First-principles data

According to r2SCAN+U, BaMnIrO$_{6}$ (space group No. 149) has a V$_{zz}$(Ir) of 9.71 ×10²¹ V/m², an asymmetry parameter η of the Ir EFG tensor of 0.00, an Ir NQCC (absolute value) of 192 MHz and an Ir NQR frequency ν$_{NQR}$ (highest line) of 95.8 MHz.